amorphous 2:3:1 indium-gallium-zinc oxide, O atom (bonded to 2 In and 1 Ga; to 3 In and 1 Ga without the defect; 2.07 Å from the defect) at an O vacancy (charge +2; the missing O was bonded to 3 In and 1 Ga; nearest metals In at 2.4 Å, In at 2.4 Å, In at 2.5 Å, Ga at 2.6 Å and Ga at 2.6 Å) / r2SCAN (remark: not checked against measurements; a learned potential made the glass; includes a lasting rearrangement of the glass; without the cell's charged background, about 0.2 eV higher per unit of positive charge; with the core hole its sign may differ) / O 1s BE shift (initial state only) vs. mean O BE of the defect-free film: 0.28 eV / O 1s binding energy shift in the initial-state approximation, relative to the same atom without the defect: 0.35 eV
Ga-Zn-O in the amorphous phase (Ga:Zn at. ratio 1:1), Zn atom (neighbours O at 1.86, 1.92, 2.05 and 2.28 Å; nearest metal Ga at 2.73 Å; 1.53 Å from the defect) at an O vacancy (charge +2; the missing O was bonded to 2 Ga and 1 Zn; nearest metals Zn at 1.5 Å, Ga at 2.1 Å, Ga at 2.9 Å, Zn at 3.1 Å and Ga at 3.3 Å) / HSE06 on r2SCAN geometries (remark: such values missed their lab check; a learned potential made the glass; includes a lasting rearrangement of the glass; the sign means little, as η is near 1) / zinc-67 quadrupolar coupling C_Q: 35.2 MHz / EFG asymmetry parameter η: 0.94
CdTe (F-43m) with As replacing 3.12% of the Te atoms (4.5×10²⁰ cm⁻³), periodically arranged neutral impurities, cell dimensions from r2SCAN+rVV10 for the undoped crystal, no spin-orbit interaction / LAK on r2SCAN geometries (remark: not checked against measurements) / rigid-band EV − EF of the undoped host at the same hole density: 0.126 eV / D(EF) for rigid bands of the pure host at matched hole density: 5.5e+21 per eV per cm³
amorphous 1:2:1 indium-gallium-zinc oxide, O atom (bonded to 2 In and 1 Ga at 2.04 to 2.16 Å), pristine, quenched model 8 / HSE06 on r2SCAN geometries (remark: such values missed their lab check; a learned potential made the glass) / ¹⁷O quadrupole coupling constant (C_Q): 6.43 MHz